Calculated properties

Calculations on Sr2ZnGeN [P21/m] with rev-vdW-DF2 yield a DOS near EF (about ±0.2 eV) of 0.522 states/eV per atom.

Calculations on CoCrF6 [R-3] with DFT (r2SCAN) yield a DOS near EF (about ±0.2 eV) of 0.641 states/eV per atom, a DOS spin polarization near EF of -100 % and a maximum site-projected spin moment of 3.107 μB.

With DFT (PBEsol), we obtain for Ru4Cu3Al3 [Cm] (+1.6% biaxial strain in the (001) plane, other dimensions held) a DOS near EF (about ±0.2 eV) of 0.878 states/eV per atom, an E_strain of 7.994 meV/atom and a half-trace of the in-plane stress tensor (compression negative) of 6.147 GPa.

With hybrid DFT (HSE06), we obtain for Ta2Cr [I4/mmm] a DOS near EF (about ±0.2 eV) of 0.824 states/eV per atom and a Fermi velocity averaged over the Fermi surface of 4.281 10⁵ m/s.

Calculations on TiMnTe4 [P-3m1] (+1.5% biaxial strain parallel to (0001)) with vdW-DF-cx yield a DOS near EF (about ±0.2 eV) of 0.663 states/eV per atom, a DOS spin polarization near EF of -4.26 % and a maximum site-projected spin moment of 3.042 μB.

Calculations on NiPd3InBi [P3m1] with DFT-LDA yield a DOS near EF (about ±0.2 eV) of 0.582 states/eV per atom.

Calculations on PdPbS4 [P2/m] (keeping the PdSnS4 lattice) with optPBE-vdW yield a DOS near EF (about ±0.2 eV) of 0.137 states/eV per atom.

Calculations on Hf3Ga2 [P4/mbm] with MS-B86bl yield a DOS near EF (about ±0.2 eV) of 1.038 states/eV per atom.

Calculations on Ag3Pd2Sn [C2] with DFT-LDA yield a DOS near EF (about ±0.2 eV) of 0.358 states/eV per atom.

With hybrid DFT (HSE06), we obtain for Nb2Mo5 [I4/mmm] a DOS near EF (about ±0.2 eV) of 0.399 states/eV per atom.

Calculations on HfNi6Sb [P4/mmm] with rSCAN yield a DOS near EF (about ±0.2 eV) of 0.460 states/eV per atom.

Calculations on VCu3 [P63/mmc] with revTPSS yield a DOS near EF (about ±0.2 eV) of 0.913 states/eV per atom and a maximum site-projected spin moment of 1.809 μB.

Calculations on SbBPAs [R3m] with rev-vdW-DF2 yield a DOS near EF (about ±0.2 eV) of 0.237 states/eV per atom and a Fermi velocity averaged over the Fermi surface of 12.44 10⁵ m/s.

With rev-vdW-DF2, we obtain for Ge3S2Se2Te2 [P3m1] a DOS near EF (about ±0.2 eV) of 0.501 states/eV per atom.

With hybrid DFT (HSE06), we obtain for CaTiIrAl [P4/nmm] (remark: doubtful: the average over energy may be far from the value at the Fermi level itself, and can even change the other way) a DOS near EF (about ±0.2 eV) of 0.076 states/eV per atom.

With rev-vdW-DF2, we obtain for CaIr2Sn7 [I4/mmm] a DOS near EF (about ±0.2 eV) of 0.412 states/eV per atom.

With DFT (PBEsol), we obtain for Sb2O2Se [Immm] (1.5 GPa) a DOS near EF (about ±0.2 eV) of 0.089 states/eV per atom.

Calculations on LiNi5 [P-62m] with LAK yield a DOS near EF (about ±0.2 eV) of 1.106 states/eV per atom, a DOS spin polarization near EF of -77.00 % and a maximum site-projected spin moment of 0.758 μB.

Calculations on Ir4AuSn5 [P4/mmm] with DFT-LDA (remark: doubtful) yield a DOS near EF (about ±0.2 eV) of 0.610 states/eV per atom.

Calculations on Ba3Sn2Ge2 [Immm] with DFT (r2SCAN) yield a DOS near EF (about ±0.2 eV) of 0.497 states/eV per atom.

With DFT-LDA, we obtain for UCoSn5 [P4/mmm] a DOS near EF (about ±0.2 eV) of 1.540 states/eV per atom, a DOS spin polarization near EF of 46.14 % and a maximum site-projected spin moment of 1.776 μB.

Calculations on Sc2PdGa2 [Amm2] with DFT (r2SCAN) yield a DOS near EF (about ±0.2 eV) of 0.578 states/eV per atom.

With mBEEF, we obtain for Ca4RhAg3 [R-3m] a DOS near EF (about ±0.2 eV) of 0.452 states/eV per atom.

With DFT (PBEsol), we obtain for HfV2SiC4 [P3m1] a DOS near EF (about ±0.2 eV) of 0.661 states/eV per atom.

Calculations on Ta4Au [Fmmm] (+0.8% biaxial strain in the (001) plane) with DFT (r2SCAN) yield a DOS near EF (about ±0.2 eV) of 0.884 states/eV per atom, an E_strain of 1.463 meV/atom and a half-trace of the in-plane stress tensor (compression negative) of 2.042 GPa.

With DFT (r2SCAN), we obtain for Zr4Ti2VBi [Amm2] a DOS near EF (about ±0.2 eV) of 1.137 states/eV per atom.

With hybrid DFT (HSE06), we obtain for Zr3Rh2PdAlIn2 [Amm2] (+2% biaxial strain parallel to (001)) a DOS near EF (about ±0.2 eV) of 0.412 states/eV per atom, an E_strain of 9.012 meV/atom and a half-trace of the in-plane stress tensor (compression negative) of 3.856 GPa.

With DFT (r2SCAN), we obtain for Na6HgSn2 [C2/m] a DOS near EF (about ±0.2 eV) of 0.096 states/eV per atom.

Calculations on barium vanadium sulfide (BaVS3) [Pm-3m] (6 GPa) with DFT-LDA yield a DOS near EF (about ±0.2 eV) of 0.521 states/eV per atom and a DOS spin polarization near EF of 12.30 %.

Calculations on AgNi3Sn3 [Cm] with HISS yield a DOS near EF (about ±0.2 eV) of 0.298 states/eV per atom.

With DFT (PBEsol), we obtain for ScCdIn2 [P4/mmm] (on the lattice of ScZnIn2) a DOS near EF (about ±0.2 eV) of 0.332 states/eV per atom and a Fermi velocity averaged over the Fermi surface of 7.522 10⁵ m/s.

Calculations on Rh7Sn3 [C2/m] (at 9 GPa) with DFT (PBEsol) yield a DOS near EF (about ±0.2 eV) of 0.606 states/eV per atom.